DFT results

Calculations on CH$_{2}$N(ads) → CH$_{2}$(ads) + N(ads) on Si-terminated Mo$_{3}$Si(110) with optB88-vdW//rev-vdW-DF2 (remark: the same calculation in rev-vdW-DF2 missed its lab check) yield a forward activation barrier from the adsorbed reactant of 1.49 eV.